DFT results

DFT (r2SCAN) gives a (100)-oriented TaSr2O4 surface in I4/mmm, tetragonal (4.0 Å film) an average nearest-neighbor distance of 2.050 angstrom, a slab thickness between the outermost nuclei of 3.785 angstrom and a minimum interatomic distance of 1.798 angstrom.
DFT (PBEsol) gives Ga2Co2Y in I4/mmm, tetragonal (remark: without LO-TO splitting) a highest-frequency Γ mode without LO–TO splitting of 304 cm^-1.